First-principles data

According to VASP (PBEsol with hybrid band edges), germanium (dopant: gallium, concentration: 10^19 atoms/cm³, growth temperature: 600 °C) (remark: an upper limit) has a log10 of the compensating charge concentration in cm⁻³ of 12.

At the HSE06 defect energies with mass action level, niobium-doped WS2 with a dopant concentration of 10^20 cm⁻³, grown at 1100 °C and anion share 0.9 (remark: an upper limit) shows a log10 of the compensating charge concentration in cm⁻³ of 12.